Formula  Symmetry  Case  Functional  Remark  Result
orthorhombic BaSrCu2Cr2As4  C222  -  r²SCAN+rVV10  doubtful: it includes the strain energy of another functional's geometry  heat of formation -0.70 eV atom⁻¹
monoclinic ScGe2SbTe5  Cm  -  r2SCAN meta-GGA  -  heat of formation -0.40 eV atom⁻¹
monoclinic MgC2 (magnesium acetylide)  C2/m  -  DD-r²SCANH  -  calculated smallest valence-to-conduction band gap at the same k-point 5.379 eV
FePd  I41/amd  -0.5% biaxial strain in the (001) plane  OFR2  -  volume 13.3 Å3/atom